| Compound | Space group | Case | Theory | Length of the most stretched Al–N bond at 12.5% tensile strain [angstrom] | Length of the most stretched Al–N bond at 15% tensile strain [angstrom] | Length of the most stretched Al–N bond at 16.5% tensile strain [angstrom] | Length of the most stretched Al–N bond at 17% tensile strain [angstrom] | Length of the most stretched Al–N bond at 17.5% tensile strain [angstrom] | Length of the most stretched Al–N bond at 17.8% tensile strain [angstrom] |
|---|---|---|---|---|---|---|---|---|---|
| aluminum nitride (AlN) | P63mc, hexagonal | wurtzite structure, in tension along [2-1-10], other stresses relaxed | r2SCAN | 1.966 | 1.982 | 1.987 | 1.988 | 1.989 | 1.986 |